Calculated properties

- cubic SrF2 (Fm-3m, No. 225): SevenNet-0 (machine-learned potential) energy of formation -3.9 eV/atom; vs experiment: formation enthalpy -1214.6 kJ/mol (298 K)
- orthorhombic BiSbSe3 (Immm, No. 71): TPSS (remark: doubtful: it includes the strain energy of another functional's geometry) energy of formation -0.1 eV/atom
- hexagonal B2NP (P-6m2, No. 187): DFT-LDA energy of formation 0.1 eV/atom
- monoclinic MnGeSSe (Pm, No. 6): DFT-LDA (remark: doubtful: it includes the strain energy of another functional's geometry) energy of formation -0.2 eV/atom
- orthorhombic NbTa2PO10 (Pmm2, No. 25): DFT (PBEsol) energy of formation -2.4 eV/atom
- Pt2Ni6GeSi3 (Pm): AM05 (remark: doubtful: it includes the strain energy of another functional's geometry) energy of formation -0.6 eV/atom
- HfCrCSi (R3m): DFT (PBEsol) energy of formation -0.4 eV/atom
- hexagonal CdScSi (P-6m2, No. 187): DFT (PBEsol) energy of formation -0.3 eV/atom
- trigonal Bi2Hg3 (P-3m1, No. 164): r2SCAN meta-GGA (remark: doubtful: it includes the strain energy of another functional's geometry) energy of formation 0.2 eV/atom
- trigonal ScLaO3 (P3m1, No. 156): RPBE energy of formation -3.3 eV/atom
- orthorhombic Sc5YN6 (Pmmm, No. 47): r2SCAN meta-GGA energy of formation -2.1 eV/atom
- monoclinic MnBiS3 (C2/m, No. 12): r2SCAN+rVV10 (remark: doubtful: it includes the strain energy of another functional's geometry) energy of formation -0.5 eV/atom